Nb1 O8 V1 Y2 (space group I-4)
functional: DFT-r2SCAN
G: 43 GPa
elastic modulus (E): 117 GPa

LaCu3 (space group Pmma)
functional: r2SCAN+rVV10
G: 31 GPa
elastic modulus (E): 82 GPa

Ge2 Mg4 Te3 (space group P6<sub>3</sub>/mmc)
functional: r2SCAN+rVV10
G: 23 GPa
elastic modulus (E): 61 GPa

Al1 C16 Nb15 (space group Im-3m)
functional: DFT-r2SCAN
G: 204 GPa
elastic modulus (E): 501 GPa

Cl1 F5 Sn2 (space group P1)
functional: r2SCAN+rVV10
G: 16 GPa
elastic modulus (E): 39 GPa

Hf15 N16 (space group Im-3m)
functional: r2SCAN+rVV10
G: 176 GPa
elastic modulus (E): 435 GPa

Sc1 Te4 Zn2 (space group C2/m)
functional: r2SCAN+rVV10
G: 19 GPa
elastic modulus (E): 49 GPa

Ag7 Au11 In2 (space group R-3m)
functional: DFT-r2SCAN
G: 22 GPa
elastic modulus (E): 62 GPa

Au3 Ca1 Cu1 Ga1 Si3 Y3 (space group P6<sub>3</sub>/mmc)
functional: DFT-r2SCAN
G: 40 GPa
elastic modulus (E): 104 GPa

Ir1 Rh5 Se8 (space group P2/m)
functional: DFT-r2SCAN
G: 61 GPa
elastic modulus (E): 160 GPa

Ba2 H2 Rh1 (space group I4/mmm)
functional: r2SCAN+rVV10
G: 8 GPa
elastic modulus (E): 21 GPa

Ag1 Cr8 Ir4 Mg2 Pd9 (space group Pm)
functional: DFT-r2SCAN
G: 57 GPa
elastic modulus (E): 153 GPa